DFT results

At the transition-state theory on HSE06-D3(BJ)//r2SCAN+rVV10 level, the reaction O-[C4H12NSi]* + HfCpCl3 → O-Hf(C5H5)Cl2* + [C4H12NSi]Cl (HfCpCl3 = trichloro(cyclopentadienyl)hafnium) at a full inhibitor layer of bis(dimethylamino)dimethylsilane (bound by SiMe2(NMe2)2 + H* → SiC4H12N* + C2H7N; 1.7 per nm²), less one molecule per cell, on amorphous HfO₂ with 6.7×10¹⁴ OH/cm² (1.19 nm² cell, gas at 10 Pa) (remark: not checked against measurements; one patch of a glass that a learned potential made; with estimated vibrations) shows a base-10 logarithm of the unimolecular rate constant from the adsorbed state in s⁻¹ at 250 °C of -12.6.
At the RPBE//r2SCAN+rVV10 level, the reaction H2 → H* + H* on clean Ru(0001) surface (1.01 nm² cell) (remark: r2SCAN+rVV10 missed its lab check on barriers) shows a TS energy relative to separated reactants of -0.24 eV.
According to ωB97M-V//ωB97X-D3(BJ), the gas-phase reaction SiH(CH₃)₃ + HCl → SiHCl(CH₃)₂ + CH₄ has a κ_Eckart (highest TS, 100 °C) of 1.1, a κ_Eckart (highest TS, 200 °C) of 1.1, a κ_Eckart (highest TS, 300 °C) of 1.1 and a κ_Eckart (highest TS, 400 °C) of 1.
At the r2SCAN+rVV10 level, MoOCl4 adsorbed on a full inhibitor layer of bis(dimethylamino)dimethylsilane (bound by SiMe2(NMe2)2 + H* → SiC4H12N* + C2H7N; 2.1 per nm²), less one molecule per cell, on amorphous SiO2 with 4.1 OH per nm² (1.45 nm² cell) (remark: not checked against measurements; one patch of a glass that a learned potential made; the adsorbed precursor is ionized, so this holds only at about one per cell; the reference layer relaxed to a lower form; the slab has a lower form) shows a molecular ΔE_ads (negative for binding) of -0.78 eV.
According to r2SCAN+rVV10, the band of the rock of NH2 bonded to Si (2 modes per cell) at the reacting site before the step N-H* + SiMe3Cl → N-SiMe2Cl* + CH4 on β-Si₃N₄(0001) with 6.0 NH₂/nm² and 6.0 NH/nm² (1.5 nm² cell) (remark: such values missed their lab check in r2SCAN+rVV10; less sure, as it couples to atoms that were held) has a harmonic wavenumber of the lowest mode in the band of 856 cm⁻¹, a highest harmonic normal-mode frequency within the band of 888 cm⁻¹, a harmonic vibrational frequency for an electric field normal to the surface of 888 cm⁻¹ and a harmonic vibrational frequency (E ∥ surface) of 873 cm⁻¹.
At the r2SCAN level, an O atom (bonded to 3 Zn; to 4 Zn without the defect; 3.17 Å from the defect) at an O vacancy (charge 0; the missing O was bonded to 1 Ga and 3 Zn; nearest metals Zn at 1.5 Å, Ga at 1.7 Å, Zn at 2.0 Å, Zn at 3.1 Å and Zn at 3.2 Å) in amorphous Ga-Zn oxide (Ga:Zn = 1:2) (remark: not checked against measurements; a learned potential made the glass; with the core hole its sign may differ) shows an initial-state O 1s binding energy relative to the average for oxygen in the defect-free film of -0.63 eV and an initial-state oxygen 1s core-electron binding energy minus that of the same atom without the defect of -0.28 eV.
According to LAK, Os2Al3 [I4/mmm] (r2SCAN structure) has a resistivity–mean free path product for transport along a, constant-λ approximation of 12.3 ×10⁻¹⁶ Ω m², a ρλ along the c axis at constant λ of 40.8 ×10⁻¹⁶ Ω m² and a ρλ (constant λ, from direction-averaged σ) of 16.1 ×10⁻¹⁶ Ω m².
At the LC-ωPBE-D3(BJ)/SMD//B3LYP-D4 with no outer waters level, the aqueous conversion of [Cu(C2O4)(H2O)4] (octahedral, doublet, ligand bound by 2 carboxyl O) to [Cu(C2O4)(H2O)3] (square pyramidal, doublet, ligand bound by 2 carboxyl O) (balanced by liquid water; ligand, in any protonation state: oxalate) (remark: not checked against measurements) shows a standard Gibbs energy difference (products − reactants) at 25 °C of -8.9 kJ mol⁻¹.
According to transition-state theory with Eckart tunneling on ωB97M-V//ωB97X-D3(BJ), the gas-phase ligand exchange Rh(acac)(cod) + Si2H6 → RhH(cod) + CH3C(O)CHC(CH3)OSiH2SiH3 (acac: acetylacetonate, cod: 1,5-cyclooctadiene) (remark: not checked against measurements) has a log₁₀ reaction probability per collision (100 °C, high-pressure limit) of -18.1, a log₁₀ reaction probability per collision (200 °C, high-pressure limit) of -14.4, a log₁₀ reaction probability per collision (300 °C, high-pressure limit) of -12.8 and a log₁₀ reaction probability per collision (400 °C, high-pressure limit) of -11.7.
According to LDA, Pca2₁ HfO₂ with In on 12.5% and Ta on 12.5% of the cation sites (stress-free, one quasi-random Hf24In4Ta4O64 cell, uniform polarization reversal through the tetragonal structure) (remark: not checked against measurements; the tetragonal structure is no minimum here, so the path may pass by others) has an energy barrier to polarisation reversal, ΔE_b of 72.9 meV per formula unit, a total energy change on polarization reversal with the dopant configuration frozen of 0.2 meV per formula unit and a half of the polarisation reversal 2P_s along the c-axis of 56.1 μC/cm².
At the HSE06 level, Al_Ti in the TiN(001)/m-ZrO₂(010)/TiN(001) stack with 5.5 excess O per nm² (1.0 Å from the electrode's outer plane at interface 1, at a site bonded to 5 N + 1 O, 9.2×10¹³ per cm²) (remark: one site in one model; the defect moves or rebonds away from this site) shows an aluminum Bader charge of 2.52 e.
At the r2SCAN-D4//ωB97X-D3(BJ) level, the reaction MoSF₃(g) → MoSF₂(g) + F(g) (remark: not checked against measurements) shows a bond dissociation energy D_0 of 4.84 eV.
According to r2SCAN, As_Al in zincblende AlAs (charge +2) (remark: such values missed their lab check) has an initial-state As 3d BE shift vs. pristine bulk (one atom, 0.0 Å from defect center) of 3.35 eV and an As 3d ΔBE (initial state, defective minus perfect crystal, 4-atom average at 2.5 Å from the defect center) of 1.61 eV.
At the rev-vdW-DF2 level, CH3CH2CH3 adsorbed on Si-terminated tetragonal WSi2(112) (remark: this method missed its lab check) shows an adsorption energy E_ads (negative = bound) of -0.32 eV and a ΔE_f [CH₄(g)/H₂(g) reference] of 1.01 eV.
At the r2SCAN level, F interstitial in low-density amorphous InGaZnO₄ (5.24 g/cm³) (charge -1, as a fluoride ion, with F bonded to Zn at 2.21 Å, In at 2.22 Å, In at 2.63 Å) (remark: a learned potential made the glass) shows an ω_max of the defect (harmonic, host fixed) of 290 cm⁻¹ and a Bader charge on that F atom of -0.81 e.
At the harmonic transition-state theory on r2SCAN+rVV10//rev-vdW-DF2 level, the reaction RhCl(PF3)2* → Rh(PF3)2* + Cl* on Rh(211) (remark: the same calculation in rev-vdW-DF2 missed its lab check on barriers; it probably has a faster way to split; the slab's lower magnetic state isn't used) shows a log10 of the reverse rate constant in s⁻¹ at 300 °C, per site at unit coverages of 7.0 and a log10 γ at 300 °C, γ = reaction probability per gas-surface collision of 0.0.
According to PBEsol, Chevrel phase CaMo₆S₈ (r2SCAN structure) has a G/A (ballistic) across (0001) of 0.241 ×10¹⁵ S/m², a G/A (ballistic) across (101̄0) of 0.206 ×10¹⁵ S/m², a G/A (ballistic) across (112̄0) of 0.203 ×10¹⁵ S/m² and a G/A (ballistic) across (101̄1) of 0.219 ×10¹⁵ S/m².
At the r2SCAN with HSE06 band edges level, Na_C in 4H-SiC (on the 2b site with 4 Si neighbours at a mean 1.88 Å) (remark: a lower state may be missing; the host's gap may be too narrow) shows a charge-state transition level (+2/+1) referenced to the VBM of 1.72 eV and a charge-state transition level (+2/+1) under the CBM of 1.42 eV.
At the r2SCAN+rVV10 level, the band of the wag of SiH2 bonded to two Si (mixed with the bend of SiH bonded to Cl and two Si; one mode per cell) at the reacting site before the step Cl* + H* → HCl(g) (with both atoms from the first of two neighbouring top atoms that aren't dimerised (SiH-Cl and SiH-H); each site atom also has an outer H) on otherwise H-passivated Si(001)-(2×1) surface (2.4 nm² cell) shows a contribution of the assigned motion to the band of 64 %.
According to r2SCAN+rVV10, tBuOH adsorbed on fluorinated α-Al2O3(0001), with 15.3 bridging F per nm² (coverage 0.73 per nm², intact) has a closest nonbonded contact between adsorbate O and surface Al of 3.13 Å.
According to HSE06, a vacancy of O in monoclinic ZrO2 [P21/c] (charge -1, spin 1/2, on the O site with 4 Zr at a mean 2.21 Å, about C1 symmetry, nucleus: O with 3 Zr at 2.02 to 2.11 Å, 2.1 Å from the atom with the most spin) has a principal component of A(¹⁷O) with the smallest absolute value of 1.22 MHz, a ¹⁷O principal hyperfine coupling constant (middle by magnitude) of 1.51 MHz, a ¹⁷O principal hyperfine coupling constant (largest in magnitude) of -5.79 MHz and a core contribution to the ¹⁷O Fermi contact term of 1.31 MHz.
At the PBEsol + Boltzmann transport with a constant mean free path level, CaSn₃ [Pm3̄m] (r2SCAN structure) (remark: the same calculation in r2SCAN missed its lab check; the lattice has imaginary phonons at 295 K in one or more functionals) shows an apparent charge-carrier density from the modulus of the mean Hall constant at 295 K of 2.17 ×10²² cm⁻³ and a carrier Hall mobility normalised to a mean free path of 1 nm at 295 K of 1.38 cm2/V·s.
According to harmonic transition-state theory on r2SCAN+rVV10//rev-vdW-DF2, the reaction Mo((CH3)3CNH)(NH2)* → Mo((CH3)3CNH2)(NH)* on Mo/N-terminated β-Mo2N(001) (remark: the same calculation in rev-vdW-DF2 missed its lab check on barriers) has a log10(k_rev/s⁻¹) at 300 °C of 4.5.
According to transition-state theory on rev-vdW-DF2//r2SCAN+rVV10, the reaction Hf(NMe2)4 → C8H23HfN4* + H* (by C-H scission; Hf(NMe2)4 = tetrakis(dimethylamido)hafnium) at a full inhibitor layer of ethanol (bound by EtOH → C2H5O* + ½ H2; 5.4 per nm²) on clean Co(0001) surface (1.47 nm² cell, gas at 10 Pa) (remark: not checked against measurements; an unconfirmed saddle; assumes that the H is carried off; the inhibitors move aside, over an unknown barrier; with estimated vibrations) has a base-10 logarithm of the per-site net rate in s⁻¹ at 150 °C, assuming no competing reactions of -21.6, a base-10 logarithm of the per-site net rate in s⁻¹ at 250 °C, assuming no competing reactions of -18.5 and a base-10 logarithm of the per-site net rate in s⁻¹ at 350 °C, assuming no competing reactions of -16.4.